Crystal & Case & Functional & Remark & Result \\
\hline
bond-breaking step that turns adsorbed RuH$_{2}$(PF$_{3}$)$_{2}$ into adsorbed RuH(PF$_{3}$)$_{2}$ plus hydrogen adatom on Al/Ru-terminated RuAl(110) & - & r²SCAN+rVV10//rev-vdW-DF2 & the same calculation in rev-vdW-DF2 missed its lab check; a bond is so stretched that an adsorbate may be little more than its pieces; a ligand is bound by another atom than usual; the slab's lower magnetic state isn't used & energy barrier for the surface reaction from the adsorbed initial state 0.22 eV \\
the reaction HCHO* → HCO* + H* on Rh(111) precovered with 3.0 PF3 per nm² & 1.01 nm² cell & RPBE//rev-vdW-DF2 & - & energy barrier for the surface reaction from the adsorbed initial state 0.19 eV; activation barrier for the back reaction starting from separately adsorbed products 0.63 eV; E$_{TS}$(covered) − E$_{TS}$(clean), both relative to the gas phase 0.12 eV \\
the reaction SiH3N(CH3)2* → SiH2N(CH3)2* + H* on Si-terminated IrSi(011) (axes b < a < c) precovered with 5.1 F per nm² & 1.57 nm² cell & r²SCAN+rVV10//rev-vdW-DF2 & the same calculation in rev-vdW-DF2 missed its lab check on clean surfaces' barriers; it may split as it lands; only an estimate, as no saddle converged & energy barrier for the surface reaction from the adsorbed initial state 0.14 eV \\
the reaction Ni(acac)* → Ni* + acac* on Al-terminated NiAl(100) & acac: acetylacetonate & rev-vdW-DF2 & this method missed its lab check; the saddle is mainly another motion than the bond's breaking & energy barrier for the surface reaction from the adsorbed initial state 0.23 eV \\